DFT results

When the neutral Li interstitial (Li_i) in Ni2PbPtO6 (space group R3) (40-atom cell, μi = μi(pure element)) is calculated with HSE (remark: doubtful: it includes the strain energy of another functional's geometry), the defect formation energy is -1.12 eV.
We ran SevenNet-0 (machine-learned potential) on neutral antisite Pd on the Au sublattice (Pd_Au) in Pd4Au (space group Immm) (Pd-rich limit, 35-atom supercell) and found that its defect formation energy is -0.02 eV.
When a neutral Zr vacancy (10-fold site) in ZrSb (space group Cmcm) (36-atom cell, Sb-rich) is calculated with HSE (remark: doubtful: it includes the strain energy of another functional's geometry), the defect formation energy is 1.73 eV.
We ran GGA-PBEsol on a neutral C vacancy (V_C) (site 3 of 3) in HfTi4C5 (space group R-3m) (40-atom cell, μi = μi(pure element)) and found that its defect formation energy is 0.99 eV.